Computed values

| Compound | Case | Method | Remark | Relative enthalpy ΔH at 298 K (isolated reactants taken as zero) [kJ mol⁻¹] |
|---|---|---|---|---|
| the product complex of the gas-phase ligand exchange InCl3 + Al(N(CH3)2)3 → In(N(CH3)2)Cl2 + Al(N(CH3)2)2Cl | singlet | PBE0-D3(BJ)//ωB97X-D3(BJ) | not checked against measurements | -242.0 |